Simulation summary

With LDA, we obtain for CaO₂Sb₂Se₃Sr [Cm, #8] an average volume per atom of 21.7 A^3/atom.
With HISS, we obtain for ordered Li₂TlI₀.₅Cl₂.₅ [I-42m, #121] a G_VRH of 8.15 GPa, a Young's modulus E in the Hill approximation of 21.67 GPa, a maximum zone-centre vibrational frequency of the computational cell of 425.1 cm-1, an energy of mixing ΔE_mix (reference states: Li₂TlI₃ and Li₂TlCl₃, both in space group P-4m2) of 30.11 meV/atom, a Poisson's ratio from the Hill-averaged bulk and shear moduli of 0.329 and a polycrystalline longitudinal sound velocity of 2.799 km s⁻¹.
Calculations on a phosphorus-for-germanium substitution (P_Ge) (site 3 of 5) in CGe₅Si₂ [Pm, #6] (1 of 20 replaced) with HISS yield a density of states N(E) averaged over approximately EF ± 0.4 eV of 0.053 states/eV per atom.
In experiments on undoped Ga2S3 (Cc), the band gap is 2.8 eV. Calculations on a manganese-for-gallium substitution (Mn_Ga) (site 1 of 2) in alpha′-digallium trisulfide [Cc, #9] (1 of 24 replaced) with HSE06 yield a calculated largest gap near EF of 1.913 eV, a total spin magnetic moment of the cell of 4 μB and a largest local magnetic moment (spin contribution) of 4.380 μB.
Calculations on lanthanum rhodium germanide (LaRhGe) [P6₃/mmc, #194] with HSEsol yield a calculated energy gap of 0.00 eV.
Calculations on the (100) face of yttrium copper arsenide (YCuAs₂) [I4/mmm, #139] (9.6 Å thick) with GAM yield a density of states N(E) averaged over approximately EF ± 0.2 eV of 0.337 states/eV per atom.
With GGA-PBEsol, we obtain for a neutral silicon vacancy defect (v_Si) (site 9 of 15) in ordered Sn₀.₀₆₂₅Si₀.₉₃₇₅ [P3m1, #156] (supercell size: 64 atoms) a density of states N(E) averaged over approximately EF ± 0.4 eV of 0.118 states/eV per atom.
Calculations on the (100) face of titanium cobalt germanide (TiCo₄Ge₆) [I-42m, #121] (9.1 Å thick) with r2SCAN+rVV10 yield an E_vac − EF of 4.56 eV.
Calculations on an isolated sheet of Bi₂SSb₄Te₈ [Cm, #8] (1-layer) with LDA yield a calculated Eg (direct) of 0.894 eV.
With LDA, we obtain for a neutral oxygen vacancy defect (v_O) (site 2 of 3) in magnesium yttrium zirconium oxide (MgY₂ZrO₆) [P2₁/c, #14] (supercell size: 40 atoms) a calculated largest gap near EF of 2.845 eV and a calculated ε(lowest unoccupied) − ε(highest occupied) of 1.283 eV.
Calculations on CoCu [P3m1] with WC yield a density of states N(E) averaged over approximately EF ± 0.4 eV of 0.809 states/eV per atom, a spin polarisation near the Fermi level of -51.06 % and a largest local magnetic moment (spin contribution) of 1.634 μB.
In the lab, CdSnAs2 (I-42d) shows a = 6.093 Å and a density of 5.72 g/cm³ (chalcopyrite). Calculations on chalcopyrite cadmium tin diarsenide with GGA-PBEsol yield a lattice constant a of 6.096 angstrom, a c-axis length of 11.99 angstrom, a density ρ of 5.677 g/cc, a ⟨dNN⟩ of 2.624 angstrom and a mean bond length at the Cd site for 4-fold coordination of 2.628 angstrom.
With r2SCAN+rVV10, we obtain for a gallium-for-aluminum substitution (Ga_Al) in BaPd₂Al intermetallic [R-3m, #166] (1 of 8 replaced) a density of states N(E) averaged over approximately EF ± 0.4 eV of 0.430 states/eV per atom.
With MACE-MPA-0 (machine-learned potential), we obtain for a tin-for-antimony substitution (Sn_Sb) (4-fold site) in barium magnesium copper antimonide (Ba₃Mg₂Cu₂Sb₄) [P-3m1, #164] (1 of 16 replaced) a substitution energy E_sub of 1.28 eV.
With r²SCAN, we obtain for Mn₃Al₅ intermetallic [P4/mmm, #123] a total magnetic moment per atom of 0.88 μB/atom.
Calculations on a (001) film of Co2PtNi2 (about 8 Å thick ({110} on the underlying tetragonal axes), with Pd for the outermost Co) with HISS yield a calculated energy gap of 0.00 eV.